Computed values

At the DFT-LDA level, a sheet of 3R-NbS2 (R3m) (2 layers) shows a density of states within about 0.2 eV of the Fermi level of 0.844 states/eV per atom.

According to DFT (PBEsol), the (010) surface of orthorhombic Mn-Fe-Co compound MnFe2Co2 (Imm2) (3.5 Å thick layer) has a net moment of 2.5 μB per atom.